{"formula": "perovskite KZnF3", "sg": "Pm-3m", "case": "Ga substituting for Zn, 25% Ga", "xc": "PBEsol", "remark": "doubtful", "total spin moment per cell [Bohr magnetons]": 0.406, "maximum site-projected spin moment [Bohr magnetons]": 0.141}
{"formula": "rhombohedral Bi1 In5 Sb4", "sg": "R3m", "xc": "PBEsol", "lowest zone-centre optic mode frequency (negative when imaginary) [cm-1]": 20.06}
{"formula": "RbMnSb", "sg": "P4/nmm", "case": "(100) surface, 4.6 Å film", "xc": "PBEsol", "remark": "not the ground state", "density of states N(E) averaged over approximately EF ± 0.2 eV [states/eV per atom]": 0.582, "DOS spin polarization near EF [%]": 1.68, "maximum site-projected spin moment [Bohr magnetons]": 3.493}
{"formula": "monoclinic ordered Si₀.₅Ge₀.₃Sn₀.₂", "sg": "Cm", "case": "point defect Sb_Si (site 4 of 5), 1-in-15 replacement", "xc": "LDA", "calculated E_LUMO − E_HOMO [eV]": 0.000}
{"formula": "InAl2N3", "sg": "P3m1", "case": "neutral Al vacancy (site 3 of 4), 36-atom cell", "xc": "PBEsol", "remark": "doubtful: the moment doesn't fit the electron count, so bands are partly filled on this k-mesh", "total spin moment per cell [Bohr magnetons]": 2.662, "maximum site-projected spin moment [Bohr magnetons]": 0.410}
{"formula": "trigonal C2 Si1 Ti1", "sg": "P3m1", "xc": "PBEsol", "directionally averaged hole effective mass (harmonic mean) [m_e]": 0.324, "shear modulus (VRH average) [GPa]": 77.81, "Young's modulus E in the Hill approximation [GPa]": 204.0, "second-order elastic constant C11 [GPa]": 348.2, "second-order elastic constant C12 [GPa]": 133.2}
{"formula": "ordered GaTe₀.₃₇₅Se₀.₁₂₅S₀.₅", "case": "sheet", "xc": "r²SCAN", "remark": "doubtful: the cell and its end members may not have kept one structure", "ΔE_mix vs. isostructural 2D Ga₂SeS and 2D Ga₂TeS [meV atom⁻¹]": 0.431}
{"formula": "AlGaO3", "sg": "R3c", "xc": "PBEsol", "unit-cell parameter a [Å]": 4.890, "c [Å]": 13.20, "ρ [g/cm3]": 5.273, "average nearest-neighbor distance [Å]": 1.885, "mean Al–neighbor distance (6 nearest neighbors) [Å]": 1.923}
{"formula": "orthorhombic BaCO₃ (barium carbonate)", "sg": "Pnma", "case": "(001) surface plane, d_slab = 4.4 Å", "xc": "LDA", "E_vac − E_VBM [eV]": 4.81}
{"formula": "CrSi2-type tantalum digermanide(0001) surface", "case": "d_slab = 9.0 Å", "xc": "AM05", "remark": "doubtful: it includes the strain energy of another functional's geometry", "γ_surf [J/m²]": 2.07}
{"formula": "rhombohedral C3 Ge1 Sn4", "sg": "R3m", "case": "neutral point defect Sn_Ge, 32 atoms/cell", "xc": "rev-vdW-DF2", "density of states N(E) averaged over approximately EF ± 0.4 eV [states/eV per atom]": 0.194}
{"formula": "AgInTe2", "sg": "R3m", "case": "(11-20) surface, 9.3 Å film", "xc": "WC", "γ_surf [J/m²]": 0.22}